Simulation summary

r²SCAN gives Ge3P4 [P-43m] a density of 3.986 g/cm³, a mean distance to the nearest neighbour of 2.354 Å, a lattice constant a of 5.222 Å and a mean distance from the Ge site to its 4 nearest neighbours of 2.354 Å.